Computed values

formula & case & functional & remark & ⁶⁷Zn C_Q [MHz] & quadrupolar asymmetry \\
\hline
InGaZnO₄ in a low-density amorphous state at 5.53 g/cm³ & Zn atom (bonded to 4 O; 3.63 Å from the defect) at an O vacancy (charge 0; the missing O was bonded to 3 In and 1 Ga; nearest metals In at 2.2 Å, Ga at 2.2 Å, In at 2.4 Å, In at 2.8 Å and In at 3.0 Å) & r²SCAN & such values missed their lab check; a learned potential made the glass & 26.6 & 0.45 \\